Computed values

At the PBEsol level, MgCo6Ge6 in P6/mmm (after r2SCAN structural relaxation) shows a ballistic conductance per unit area across the (0001) plane of 0.753 ×10¹⁵ S/m², a ballistic conductance per unit area across the (10-10) plane of 0.198 ×10¹⁵ S/m², a ballistic conductance per unit area across the (11-20) plane of 0.202 ×10¹⁵ S/m² and a ballistic conductance per unit area across the (10-11) plane of 0.427 ×10¹⁵ S/m². At the PBEsol level, PtTe in R-3m (after r2SCAN structural relaxation) (remark: without dispersion, so weakly bound layers or chains may lie too far apart) shows a ballistic conductance per unit area across the (0001) plane of 0.511 ×10¹⁵ S/m², a ballistic conductance per unit area across the (10-10) plane of 0.684 ×10¹⁵ S/m², a ballistic conductance per unit area across the (11-20) plane of 0.688 ×10¹⁵ S/m² and a ballistic conductance per unit area across the (10-11) plane of 0.681 ×10¹⁵ S/m². At the LAK level, W2CoB2 in Immm (remark: not checked against measurements) shows a ballistic conductance per unit area across the (111) plane of 0.740 ×10¹⁵ S/m² and a ballistic conductance per area, mean over all planes of 0.722 ×10¹⁵ S/m². At the LAK level, Heusler Ni2ZrIn (after r2SCAN structural relaxation) shows a ballistic conductance per unit area across the (001) plane of 0.628 ×10¹⁵ S/m², a ballistic conductance per unit area across the (110) plane of 0.690 ×10¹⁵ S/m² and a ballistic conductance per unit area across the (111) plane of 0.738 ×10¹⁵ S/m². According to r2SCAN, Mo6SbS8 in R-3 (after r2SCAN structural relaxation) has a ballistic conductance per unit area across the (0001) plane of 0.240 ×10¹⁵ S/m², a ballistic conductance per unit area across the (10-10) plane of 0.130 ×10¹⁵ S/m², a ballistic conductance per unit area across the (11-20) plane of 0.129 ×10¹⁵ S/m² and a ballistic conductance per unit area across the (10-11) plane of 0.174 ×10¹⁵ S/m². According to r2SCAN, NbPd2 in Immm (r2SCAN structure, axes a < b < c) has a ballistic conductance per unit area across the (111) plane of 1.01 ×10¹⁵ S/m². At the PBEsol level, MgZn2-type ScRu2 (after r2SCAN structural relaxation) shows a ballistic conductance per unit area across the (0001) plane of 0.935 ×10¹⁵ S/m², a ballistic conductance per unit area across the (10-10) plane of 0.595 ×10¹⁵ S/m², a ballistic conductance per unit area across the (11-20) plane of 0.615 ×10¹⁵ S/m² and a ballistic conductance per unit area across the (10-11) plane of 0.724 ×10¹⁵ S/m². At the LAK level, cubic platinum dibismuthide (after r2SCAN structural relaxation) (remark: without dispersion, so weakly bound layers or chains may lie too far apart) shows a ballistic conductance per unit area across the (001) plane of 0.242 ×10¹⁵ S/m², a ballistic conductance per unit area across the (110) plane of 0.237 ×10¹⁵ S/m² and a ballistic conductance per unit area across the (111) plane of 0.234 ×10¹⁵ S/m². According to RPBE, α-Rh2As (remark: not checked against measurements) has a ballistic conductance per unit area across the (001) plane of 0.728 ×10¹⁵ S/m², a ballistic conductance per unit area across the (110) plane of 0.692 ×10¹⁵ S/m², a ballistic conductance per unit area across the (111) plane of 0.704 ×10¹⁵ S/m² and a ballistic conductance per area, mean over all planes of 0.706 ×10¹⁵ S/m². At the HSE06 level, Ru2B3 in P63/mmc (remark: not checked against measurements) shows a ballistic conductance per unit area across the (0001) plane of 0.351 ×10¹⁵ S/m², a ballistic conductance per unit area across the (10-10) plane of 0.508 ×10¹⁵ S/m², a ballistic conductance per unit area across the (11-20) plane of 0.539 ×10¹⁵ S/m², a ballistic conductance per unit area across the (10-11) plane of 0.521 ×10¹⁵ S/m² and a ballistic conductance per area, mean over all planes of 0.510 ×10¹⁵ S/m². At the LAK level, Sc2Rh5GaB2 in P4/mbm (after r2SCAN structural relaxation) shows a ballistic conductance per unit area across the (001) plane of 0.324 ×10¹⁵ S/m², a ballistic conductance per unit area across the (100) plane of 0.200 ×10¹⁵ S/m², a ballistic conductance per unit area across the (110) plane of 0.188 ×10¹⁵ S/m², a ballistic conductance per unit area across the (101) plane of 0.317 ×10¹⁵ S/m² and a ballistic conductance per unit area across the (111) plane of 0.310 ×10¹⁵ S/m². At the r2SCAN + spin-orbit coupling level, YCoC2 in Amm2 (structure optimized with r2SCAN, axes chosen so that c > b > a) shows a ballistic conductance per unit area across the (111) plane of 0.279 ×10¹⁵ S/m².